DFT results

At the LDA level, Hf3NbS8 [R-3m] shows a theoretical band gap of 0.00 eV.
According to r²SCAN, TaCo [Pm-3m] (-3% biaxial strain in the (001) plane, other dimensions held) (remark: not the ground state) has a theoretical band gap of 0.00 eV.
According to SevenNet-l3i5 (machine-learned potential), cubic TiMg6Se8 [Fm-3m] has a bulk modulus of 53 GPa.
At the PET-OMat-S (machine-learned potential) level, Ti5Cu3Co2 [P3m1] shows an elastic constant C44 of 26.79 GPa, a Poisson's ratio (Hill average) of 0.416, a longitudinal speed of sound in a polycrystal of 4.573 km/s, a transverse speed of sound in a polycrystal of 1.734 km/s and an elastic Debye temperature of 241.2 K.